Calculated properties

With HSE06, we obtain for a V_O–H pair near the SiO2/GaN heterointerface on the polar faces (1.4 Å into amorphous SiO2 from interface 2 (N face, (000-1), of GaN)) (remark: one site in one model; a metastable level; its depth differs with its charge; this method missed its lab check) a defect transition level (0/-1) above EV of GaN of 2.99 eV.
Calculations on Fe substituting for Ga near the interface of Al2O3 on GaN(0001) (d = 3.4 Å into GaN, interface 1: Ga-polar GaN(0001)/Al2O3) with HISS (remark: one site in one model; one charge is only metastable) yield a defect transition level (+1/0) above EV of GaN of -0.08 eV.
With TASK, we obtain for an N vacancy with added OH near the interface of Si3N4 on the polar faces of GaN (d = 1.4 Å into GaN, interface 1: Ga-polar GaN(0001)/Si3N4) (remark: one site in one model; the passivant doesn't stay bonded at the defect; includes a wider rearrangement of the stack; the same calculation in HSE06 missed its lab check) a defect transition level (+2/0) above EV of GaN of 1.38 eV.
With r2SCAN, we obtain for an O vacancy with 2 N in place of 2 O beside it near the interface of Al2SiO5 on GaN(0001) (0.8 Å into amorphous Al2SiO5 from interface 1 (Ga face, (0001), of GaN)) (remark: one site in one model; involves a charge at which two N have bonded as N2 or its anion; the defect moves or rebonds away from this site; includes a wider rearrangement of the stack; an unsure charge correction; the same calculation in HSE06 missed its lab check) a defect transition level (+4/+3) above EV of GaN of 0.34 eV.